- monoclinic MgCd₃S₂Te₂ in Cm: PET-MAD-S 1.6+D3(BJ) (machine-learned potential) bulk elastic modulus 48 GPa
- orthorhombic Rb₂K₂Zn₂SiGe in Amm2: SevenNet-0+D3(BJ) (machine-learned potential) bulk elastic modulus 15 GPa
- tetragonal MgCoSn in P4/nmm: DFT (r2SCAN) (remark: doubtful) bulk elastic modulus 71 GPa
- monoclinic Bi₂Sb₂S₂TeSe₃ in Cm: PET-OMat-S+D3(BJ) (machine-learned potential) bulk elastic modulus 33 GPa